First-principles data

MACE-MPA-0 (machine-learned potential) run on hexagonal MgGdGa [P-62m], (10-10)-oriented surface, 18.8 Å film finished: γ_surf = 1.19 J m⁻²
vdW-DF run on orthorhombic OsRuB4 [Pmm2], (110)-oriented surface, 9.7 Å film (remark: doubtful: it includes the strain energy of another functional's geometry) finished: γ_surf = 2.00 J m⁻²
LDA run on monoclinic Al5InN6 [C2/m], (010)-oriented surface, 8.9 Å film (remark: doubtful: it includes the strain energy of another functional's geometry) finished: γ_surf = 3.50 J m⁻²
PBE run on Nb [Im-3m], (111) surface, 13.2 Å film (remark: doubtful: it includes the strain energy of another functional's geometry) finished: γ_surf = 2.42 J m⁻² [expt.: Nb (Im-3m): mean surface energy = 2.21 J/m² (at melting point, in vacuum, zero creep)]
SevenNet-0 (machine-learned potential) run on rhombohedral GeSe [R3m], (11-20) surface, 21.5 Å film finished: γ_surf = 0.22 J m⁻²
r²SCAN run on orthorhombic Ga2AlAs3 [Imm2], (010)-oriented surface, 6.0 Å film finished: γ_surf = 0.76 J m⁻²
r²SCAN run on body-centered cubic Li, (110)-oriented surface, 9.7 Å film finished: γ_surf = 0.50 J m⁻²
LDA run on WC-type VN, (11-20)-oriented surface, 5.4 Å film finished: γ_surf = 3.96 J m⁻²
rev-vdW-DF2 run on hexagonal ZrN [P63/mmc], (10-10)-oriented surface, 8.3 Å film (remark: doubtful: it includes the strain energy of another functional's geometry) finished: γ_surf = 2.39 J m⁻²
WC run on TlCl [Fm-3m], (001) surface, 9.8 Å film (remark: doubtful: it includes the strain energy of another functional's geometry) finished: γ_surf = 0.09 J m⁻²
PBEsol run on ZrSnS4 [Imma], (110) surface, 5.1 Å film (remark: doubtful: it includes the strain energy of another functional's geometry) finished: γ_surf = 0.47 J m⁻²
PBE run on hexagonal Ga3PAs2 [P63mc], (10-10)-oriented surface, 10.2 Å film (remark: doubtful: it includes the strain energy of another functional's geometry) finished: γ_surf = 0.51 J m⁻²
PBEsol run on rocksalt YSb [Fm-3m], (001)-oriented surface, 12.2 Å film finished: γ_surf = 0.64 J m⁻²
LDA run on rhombohedral ScInO3 [R-3], (0001)-oriented surface, 14.2 Å film finished: γ_surf = 1.43 J m⁻²
PET-MAD-S 1.6 (machine-learned potential) run on orthorhombic Ta2NbGe6 [C222], (001)-oriented surface, 13.5 Å film finished: γ_surf = 1.72 J m⁻²
PW91 run on rocksalt CaTe, (001)-oriented surface, 15.7 Å film (remark: doubtful: it includes the strain energy of another functional's geometry) finished: γ_surf = 0.28 J m⁻²